Computed values

We ran transition-state theory on ωB97M(2)//PBE0-D3(BJ) on the gas-phase reaction Ir(hfac)(C2H4)2 + H2 → IrH(C2H4)2 + Hhfac (hfac: hexafluoroacetylacetonato) (remark: not checked against measurements; the saddle lies below the separated products; oxidative addition wasn't searched) and found that its log10(k′/s⁻¹), with k′ the pseudo-first-order rate constant at 100 Pa co-reactant and 200 °C is -8.0, its log10(k′/s⁻¹), with k′ the pseudo-first-order rate constant at 100 Pa co-reactant and 300 °C is -5.8 and its log10(k′/s⁻¹), with k′ the pseudo-first-order rate constant at 100 Pa co-reactant and 400 °C is -4.3. When the gas-phase reaction RhCp(C2H4)2 + H2 → RhH(C2H4)2 + CpH is calculated with transition-state theory on ωB97M-V//PBE0-D3(BJ) (remark: not checked against measurements; oxidative addition wasn't searched), the log10(k′/s⁻¹), with k′ the pseudo-first-order rate constant at 100 Pa co-reactant and 200 °C is -15.2, the log10(k′/s⁻¹), with k′ the pseudo-first-order rate constant at 100 Pa co-reactant and 300 °C is -11.9 and the log10(k′/s⁻¹), with k′ the pseudo-first-order rate constant at 100 Pa co-reactant and 400 °C is -9.6. We ran transition-state theory on r2SCAN-D4//PBE0-D3(BJ) on the gas-phase reaction Sb(OiPr)3 + H2O → Sb(OH)(OiPr)2 + iPrOH (remark: not checked against measurements; the barrier from the reactants' complex may be much higher) and found that its log10(k′/s⁻¹), with k′ the pseudo-first-order rate constant at 100 Pa co-reactant and 200 °C is -0.6, its log10(k′/s⁻¹), with k′ the pseudo-first-order rate constant at 100 Pa co-reactant and 300 °C is -0.2 and its log10(k′/s⁻¹), with k′ the pseudo-first-order rate constant at 100 Pa co-reactant and 400 °C is 0.1. We ran transition-state theory on CCSD(T)//PBE0-D3(BJ) on the gas-phase reaction Mo(MeCp)(CO)2(NO) + H2 → MoH(CO)2(NO) + MeCpH (remark: not checked against measurements; the saddle lies below the separated products; oxidative addition wasn't searched) and found that its log10(k′/s⁻¹), with k′ the pseudo-first-order rate constant at 100 Pa co-reactant and 200 °C is -24.7, its log10(k′/s⁻¹), with k′ the pseudo-first-order rate constant at 100 Pa co-reactant and 300 °C is -18.5 and its log10(k′/s⁻¹), with k′ the pseudo-first-order rate constant at 100 Pa co-reactant and 400 °C is -14.8. When the gas-phase reaction Pt(Me-amd)2 + H2O → Pt(OH)(Me-amd) + HMe-amd (Me-amd: N,N'-dimethylacetamidinato) is calculated with transition-state theory on ωB97M(2)//PBE0-D3(BJ) (remark: not checked against measurements; the saddle lies below the separated products; the barrier from the reactants' complex may be much higher), the log10(k′/s⁻¹), with k′ the pseudo-first-order rate constant at 100 Pa co-reactant and 200 °C is -7.7, the log10(k′/s⁻¹), with k′ the pseudo-first-order rate constant at 100 Pa co-reactant and 300 °C is -4.7 and the log10(k′/s⁻¹), with k′ the pseudo-first-order rate constant at 100 Pa co-reactant and 400 °C is -3.3. We ran transition-state theory on r2SCAN-D4//ωB97M-V on the gas-phase reaction SrCp2 + NH3 → SrCp(NH2) + CpH (remark: not checked against measurements; the saddle lies below the separated products; the barrier from the reactants' complex may be much higher) and found that its log10(k′/s⁻¹), with k′ the pseudo-first-order rate constant at 100 Pa co-reactant and 200 °C is -8.8, its log10(k′/s⁻¹), with k′ the pseudo-first-order rate constant at 100 Pa co-reactant and 300 °C is -5.9 and its log10(k′/s⁻¹), with k′ the pseudo-first-order rate constant at 100 Pa co-reactant and 400 °C is -3.8. When the gas-phase reaction SiMe3(NHSiMe3) + HF → SiMe2F(NHSiMe3) + CH4 is calculated with transition-state theory on r2SCAN-D4//PBE0-D3(BJ) (remark: not checked against measurements; the barrier from the reactants' complex may be much higher), the log10(k′/s⁻¹), with k′ the pseudo-first-order rate constant at 100 Pa co-reactant and 200 °C is -9.6, the log10(k′/s⁻¹), with k′ the pseudo-first-order rate constant at 100 Pa co-reactant and 300 °C is -7.6 and the log10(k′/s⁻¹), with k′ the pseudo-first-order rate constant at 100 Pa co-reactant and 400 °C is -6.1. We ran transition-state theory on ωB97M(2)//ωB97M-V on the gas-phase reaction Cu(thd)2 + HF → CuF(thd) + Hthd (thd: 2,2,6,6-tetramethyl-3,5-heptanedionato) (remark: not checked against measurements; the saddle lies below the separated products; the barrier from the reactants' complex may be much higher) and found that its log10(k′/s⁻¹), with k′ the pseudo-first-order rate constant at 100 Pa co-reactant and 200 °C is 0.9, its log10(k′/s⁻¹), with k′ the pseudo-first-order rate constant at 100 Pa co-reactant and 300 °C is 1.3 and its log10(k′/s⁻¹), with k′ the pseudo-first-order rate constant at 100 Pa co-reactant and 400 °C is 1.5. We ran transition-state theory on PBE0-D3(BJ) on the gas-phase reaction Sn(dmamp)2 + NH3 → Sn(NH2)(dmamp) + Hdmamp (dmamp: 1-dimethylamino-2-methyl-2-propoxo) (remark: not checked against measurements; the saddle lies below the separated products; the barrier from the reactants' complex may be much higher) and found that its log10(k′/s⁻¹), with k′ the pseudo-first-order rate constant at 100 Pa co-reactant and 200 °C is -3.2, its log10(k′/s⁻¹), with k′ the pseudo-first-order rate constant at 100 Pa co-reactant and 300 °C is -2.3 and its log10(k′/s⁻¹), with k′ the pseudo-first-order rate constant at 100 Pa co-reactant and 400 °C is -1.6. We ran transition-state theory on ωB97M(2)//PBE0-D3(BJ) on the gas-phase reaction Ga(NEtMe)3 + NH3 → Ga(NH2)(NEtMe)2 + HNEtMe (remark: not checked against measurements; the saddle lies below the separated products; the reactants first form a complex; the barrier from the reactants' complex may be much higher) and found that its log10(k′/s⁻¹), with k′ the pseudo-first-order rate constant at 100 Pa co-reactant and 200 °C is 2.0, its log10(k′/s⁻¹), with k′ the pseudo-first-order rate constant at 100 Pa co-reactant and 300 °C is 1.9 and its log10(k′/s⁻¹), with k′ the pseudo-first-order rate constant at 100 Pa co-reactant and 400 °C is 1.9. We ran transition-state theory on PBE0-D3(BJ)//ωB97M-V on the gas-phase reaction SeMe2 + NH3 → SeMe(NH2) + CH4 (remark: not checked against measurements; the barrier from the reactants' complex may be much higher) and found that its log10(k′/s⁻¹), with k′ the pseudo-first-order rate constant at 100 Pa co-reactant and 200 °C is -35.3, its log10(k′/s⁻¹), with k′ the pseudo-first-order rate constant at 100 Pa co-reactant and 300 °C is -28.6 and its log10(k′/s⁻¹), with k′ the pseudo-first-order rate constant at 100 Pa co-reactant and 400 °C is -23.8. When the gas-phase reaction MnCp2 + H2O → MnCp(OH) + CpH is calculated with transition-state theory on ωB97M(2)//PBE0-D3(BJ) (remark: not checked against measurements; the saddle lies below the separated products; a ground state's spin is unsure; the barrier from the reactants' complex may be much higher), the log10(k′/s⁻¹), with k′ the pseudo-first-order rate constant at 100 Pa co-reactant and 200 °C is -2.6, the log10(k′/s⁻¹), with k′ the pseudo-first-order rate constant at 100 Pa co-reactant and 300 °C is -1.7 and the log10(k′/s⁻¹), with k′ the pseudo-first-order rate constant at 100 Pa co-reactant and 400 °C is -1.1. We ran transition-state theory on PBE0-D3(BJ) on the gas-phase reaction Zn(NEt2)2 + NH3 → Zn(NH2)(NEt2) + HNEt2 (remark: not checked against measurements; the saddle lies below the separated products; the barrier from the reactants' complex may be much higher) and found that its log10(k′/s⁻¹), with k′ the pseudo-first-order rate constant at 100 Pa co-reactant and 200 °C is 1.8, its log10(k′/s⁻¹), with k′ the pseudo-first-order rate constant at 100 Pa co-reactant and 300 °C is 1.9 and its log10(k′/s⁻¹), with k′ the pseudo-first-order rate constant at 100 Pa co-reactant and 400 °C is 2.0. We ran transition-state theory on PBE0-D3(BJ) on the gas-phase reaction La(OiPr)3 + H2O → La(OH)(OiPr)2 + iPrOH (remark: not checked against measurements; the saddle lies below the separated products; the reactants first form a complex; the barrier from the reactants' complex may be much higher; at the collision or kT/h limit) and found that its log10(k′/s⁻¹), with k′ the pseudo-first-order rate constant at 100 Pa co-reactant and 400 °C is 6.9. When the gas-phase reaction Ir(MeCp)(chd) + NH3 → Ir(NH2)(chd) + MeCpH (chd: 1,3-cyclohexadiene) is calculated with transition-state theory on r2SCAN-D4//PBE0-D3(BJ) (remark: not checked against measurements; the saddle lies below the separated products; the barrier from the reactants' complex may be much higher), the log10(k′/s⁻¹), with k′ the pseudo-first-order rate constant at 100 Pa co-reactant and 200 °C is -12.4, the log10(k′/s⁻¹), with k′ the pseudo-first-order rate constant at 100 Pa co-reactant and 300 °C is -9.9 and the log10(k′/s⁻¹), with k′ the pseudo-first-order rate constant at 100 Pa co-reactant and 400 °C is -8.1. We ran transition-state theory on ωB97M-V//PBE0-D3(BJ) on the gas-phase reaction SeCl2 + NH3 → SeCl(NH2) + HCl (remark: not checked against measurements; the barrier from the reactants' complex may be much higher) and found that its log10(k′/s⁻¹), with k′ the pseudo-first-order rate constant at 100 Pa co-reactant and 200 °C is 0.6, its log10(k′/s⁻¹), with k′ the pseudo-first-order rate constant at 100 Pa co-reactant and 300 °C is 0.9 and its log10(k′/s⁻¹), with k′ the pseudo-first-order rate constant at 100 Pa co-reactant and 400 °C is 1.2.